When TlBiCl₄ (space group C2/c, no. 15) is calculated with r2SCAN shifted to the HSE06 gap + SOC, the RI at 589 nm (10° from the c axis) is 2.10, the real part of the refractive index at 589 nm with the electric field 25° off the a axis is 2.17 and the refractive index along the b axis at 589 nm is 2.24.

When RaBi2F8 (space group C2/m) is calculated with r2SCAN, the energy above hull (E_hull) is 0.0 meV/atom, the cohesive energy (E_coh) is 4.23 eV atom⁻¹, the ρ_calc is 7.68 g cm⁻³ and the formation energy E_f calculated with spin–orbit coupling (SOC) is -2.933 eV atom⁻¹.

When CaY₂GaN (space group P4/mmm, no. 123) is calculated with r2SCAN, the N(E_F) is 0.075 per eV per atom.

We ran r2SCAN+rVV10 on Na₂CuAuTe₂ (space group P-6m2, no. 187) and found that its solar-weighted absorptance of an optically thick sample is 72 %, its luminous transmittance of a 10 nm thick film is 64 %, its hyperbolic spectral bandwidth Δ(ħω) is 0.00 eV and its absorptive part ε_2 of the interband dielectric function averaged from 800 to 2500 nm is 4.3.

When LaRhGa₄ (space group Pmma, no. 51) is calculated with r2SCAN, the optical reflectivity R at 450 nm is 56 %, the optical reflectivity R at 550 nm is 63 %, the optical reflectivity R at 633 nm is 61 % and the optical reflectivity R at 650 nm is 61 %.

We ran r2SCAN on Li₂Cu₂HfS₄ (space group C2/m, no. 12) and found that its formation energy from the elements is -1.20 eV atom⁻¹.

We ran r2SCAN+rVV10 on C₂₁H₁₈O (space group P-1, no. 2) and found that its mean atomic volume is 9.1 Å³/atom.

We ran r2SCAN+rVV10 on Sr₂I₃Cl (space group C2/m, no. 12) and found that its electron effective mass along b is 0.78 m_0, its electron effective mass at 3° from the c axis is 1.2 m_0 and its effective electron mass at 3° to the a* axis is 3.2 m_0.